{"compound": "In₂O₃ in the amorphous state", "system": "In atom (bonded to 6 O; 3.95 Å from the defect) at an O vacancy holding one H (charge +1; as H on metal; the missing O was bonded to 4 In; nearest metals In at 2.1 Å, In at 2.1 Å, In at 2.4 Å, In at 2.5 Å and In at 3.5 Å)", "method": "r2SCAN", "remark": "such values missed their lab check, which had only other elements; a learned potential made the glass", "quadrupole coupling constant C_Q of ¹¹⁵In [MHz]": -97, "η_Q": 0.49}
{"compound": "amorphous indium-zinc oxide (2:1 In:Zn)", "system": "In atom (bonded to 5 O at 2.10 to 2.23 Å), defect-free, quenched sample 8", "method": "r2SCAN", "remark": "such values missed their lab check, which had only other elements; a learned potential made the glass", "quadrupole coupling constant C_Q of ¹¹⁵In [MHz]": 280, "η_Q": 0.35}
{"compound": "amorphous In-Ga oxide (In:Ga = 3:1)", "system": "In atom (bonded to 6 O; 2.41 Å from the defect) at interstitial H (charge +1; as a hydroxyl; nearest metals In at 2.4 Å, In at 2.6 Å, In at 2.6 Å, In at 2.8 Å and In at 2.9 Å)", "method": "LAK on r2SCAN geometries", "remark": "such values missed their lab check, which had only other elements; a learned potential made the glass", "quadrupole coupling constant C_Q of ¹¹⁵In [MHz]": -147}
{"compound": "amorphous indium-gallium oxide (1:1 In:Ga)", "system": "In atom (bonded to 4 O; to 5 O without the defect; 3.68 Å from the defect) at an O vacancy (charge +2; the missing O was bonded to 1 In and 2 Ga; nearest metals In at 2.4 Å, Ga at 2.9 Å, In at 3.3 Å, Ga at 3.4 Å and Ga at 3.5 Å)", "method": "LAK on r2SCAN geometries", "remark": "such values missed their lab check, which had only other elements; a learned potential made the glass; includes a lasting rearrangement of the glass; the sign means little, as η is near 1", "quadrupole coupling constant C_Q of ¹¹⁵In [MHz]": 254}